| formula | space group | case | theory | remark | result |
|---|---|---|---|---|---|
| beta-Ga2O3 | - | F_i | HSE | - | transition level above valence band (+3/+2) 0.46 eV; transition level below conduction band (+3/+2) 3.74 eV; transition level above valence band (+2/+1) 1.00 eV; transition level below conduction band (+2/+1) 3.21 eV; transition level above valence band (+1/-1) 1.91 eV; transition level below conduction band (+1/-1) 2.30 eV |
| MgPd2PtO6 | Cmmm, no. 65 | V_Pt | r2SCAN with HSE06 band edges | - | transition level above valence band (0/-1) 0.01 eV; transition level below conduction band (0/-1) 0.48 eV; transition level above valence band (-1/-2) 0.04 eV; transition level below conduction band (-1/-2) 0.44 eV |
| Cd3BeS4 | I-42m, no. 121 | Pr_Cd, Wyckoff position 2a (0, 0, 0) | HSE | 4f levels left out | transition level above valence band (+1/0) 2.67 eV; transition level below conduction band (+1/0) 0.04 eV |
| stannite-type Cu2ZnGeS4 | - | V_S | DD-RSH-CAM | - | transition level above valence band (0/-2) 2.07 eV; transition level below conduction band (0/-2) 0.07 eV |